With r2SCAN, we obtain for the (101) surface of β-CdP2 (space group P43212) a specific surface energy of 0.7 J m⁻².